First-principles data

Within r2SCAN+D3(BJ)-ATM, a neutral S vacancy (site 6 of 8) in Hf2ZrTiS8 (P3m1) (36-atom cell) is found to have a theoretical energy of the lowest unoccupied state relative to the highest occupied state of 0.000 eV.

Within r2SCAN meta-GGA, the neutral V_As defect in CuAu-ordered Ga2AsSb (P-4m2, no. 115) (supercell of 32 atoms) is found to have a theoretical energy of the lowest unoccupied state relative to the highest occupied state of 0.000 eV.

Ge2Sb4S3Te5 (Cm, no. 8) was studied in rVV10, where its theoretical energy of the lowest unoccupied state relative to the highest occupied state equals 0.000 eV.

Within SOGGA, SnGe4Si7 (P3m1) is found to have a theoretical energy of the lowest unoccupied state relative to the highest occupied state of 0.000 eV.